Calculations on the band of the rock of CH3 bonded to Si (the 2nd highest in wavenumber of 3 such; one mode per cell) at the reacting site after the step O-H* + O-SiMe2(NMe2)* → (O)2SiMe2* + HNMe2 (earlier: SiMe2(NMe2)2 binds at O-H and loses NMe2 as HNMe2) on amorphous SiO₂ surface model (OH coverage = 4.1 nm⁻²) (1.5 nm² surface cell) with r²SCAN+rVV10 (remark: not checked against measurements; one small patch, and a learned potential made the glass; the product may have lower forms) yield a surface-normal component of the infrared intensity per cell of 0.0 km/mol.